At the HSE06 + Boltzmann transport with a constant mean free path level, tetragonal LaRuSi [P4/nmm, #129] (r2SCAN lattice parameters and atomic positions) (remark: the same calculation in r2SCAN missed its lab check; a component's sign depends on the scattering that is assumed) shows an ordinary weak-field Hall coefficient at 295 K (negative if electron-like) (field along a) of 1.13 ×10⁻¹⁰ m³/C, an ordinary weak-field Hall coefficient at 295 K (negative if electron-like) (field along c) of 3.19 ×10⁻¹⁰ m³/C and an ordinary weak-field Hall coefficient at 295 K (negative if electron-like) (averaged over directions) of 1.82 ×10⁻¹⁰ m³/C.
At the PBEsol + Boltzmann transport with a constant mean free path level, trigonal Li5In4 [P-3m1, #164] (r2SCAN lattice parameters and atomic positions) (remark: the same calculation in r2SCAN missed its lab check) shows an ordinary weak-field Hall coefficient at 295 K (negative if electron-like) (field along a) of 5.37 ×10⁻¹⁰ m³/C, an ordinary weak-field Hall coefficient at 295 K (negative if electron-like) (field along c) of 13.0 ×10⁻¹⁰ m³/C and an ordinary weak-field Hall coefficient at 295 K (negative if electron-like) (averaged over directions) of 7.92 ×10⁻¹⁰ m³/C.
At the r2SCAN + Boltzmann transport with a constant mean free path level, tetragonal Nb4N5 [I4/m, #87] (r2SCAN lattice parameters and atomic positions) (remark: this method missed its lab check; so anisotropic that a polycrystal's value can lie far from the mean) shows an ordinary weak-field Hall coefficient at 295 K (negative if electron-like) (field along a) of -2.41 ×10⁻¹⁰ m³/C, an ordinary weak-field Hall coefficient at 295 K (negative if electron-like) (field along c) of -11.5 ×10⁻¹⁰ m³/C and an ordinary weak-field Hall coefficient at 295 K (negative if electron-like) (averaged over directions) of -5.43 ×10⁻¹⁰ m³/C.
According to r2SCAN + Boltzmann transport with a constant mean free path, monoclinic Hf2NiP [P21/m, #11] (r2SCAN-optimized geometry with lattice parameters b < a < c) (remark: this method missed its lab check; a component's sign depends on the scattering that is assumed; so anisotropic that a polycrystal's value can lie far from the mean) has an ordinary weak-field Hall coefficient at 295 K (negative if electron-like) (averaged over directions) of 2.62 ×10⁻¹⁰ m³/C.
According to PBEsol + Boltzmann transport with a constant relaxation time, D022 Al3V [I4/mmm] (r2SCAN structure) (remark: the same calculation in r2SCAN missed its lab check on Hall coefficients for a constant mean free path; the mean Hall coefficient's sign depends on the scattering that is assumed) has an ordinary weak-field Hall coefficient at 295 K (negative if electron-like) (field along a) of -66.2 ×10⁻¹⁰ m³/C, an ordinary weak-field Hall coefficient at 295 K (negative if electron-like) (field along c) of 4.52 ×10⁻¹⁰ m³/C and an ordinary weak-field Hall coefficient at 295 K (negative if electron-like) (averaged over directions) of -42.6 ×10⁻¹⁰ m³/C.
According to r2SCAN + spin-orbit coupling + Boltzmann transport with a constant mean free path, tetragonal Pd5GaAs [P4/mmm, #123] (r2SCAN lattice parameters and atomic positions) (remark: the same calculation in r2SCAN missed its lab check) has an ordinary weak-field Hall coefficient at 295 K (negative if electron-like) (field along a) of 2.21 ×10⁻¹⁰ m³/C, an ordinary weak-field Hall coefficient at 295 K (negative if electron-like) (field along c) of 0.360 ×10⁻¹⁰ m³/C and an ordinary weak-field Hall coefficient at 295 K (negative if electron-like) (averaged over directions) of 1.59 ×10⁻¹⁰ m³/C.
At the LAK + Boltzmann transport with a constant relaxation time level, rhombohedral Pt2Te3 [R-3m, #166] (r2SCAN lattice parameters and atomic positions) (remark: the same calculation in r2SCAN missed its lab check on Hall coefficients for a constant mean free path; without dispersion, so weakly bound layers or chains may lie too far apart; so anisotropic that a polycrystal's value can lie far from the mean) shows an ordinary weak-field Hall coefficient at 295 K (negative if electron-like) (field along a) of 9.46 ×10⁻¹⁰ m³/C, an ordinary weak-field Hall coefficient at 295 K (negative if electron-like) (field along c) of 9.02 ×10⁻¹⁰ m³/C and an ordinary weak-field Hall coefficient at 295 K (negative if electron-like) (averaged over directions) of 9.31 ×10⁻¹⁰ m³/C.
According to r2SCAN + Boltzmann transport with a constant relaxation time, tetragonal CaSi2 (calcium disilicide) [I41/amd, #141] (r2SCAN lattice parameters and atomic positions) (remark: this method missed its lab check on Hall coefficients for a constant mean free path) has an ordinary weak-field Hall coefficient at 295 K (negative if electron-like) (field along a) of 2.17 ×10⁻¹⁰ m³/C, an ordinary weak-field Hall coefficient at 295 K (negative if electron-like) (field along c) of 1.90 ×10⁻¹⁰ m³/C and an ordinary weak-field Hall coefficient at 295 K (negative if electron-like) (averaged over directions) of 2.08 ×10⁻¹⁰ m³/C.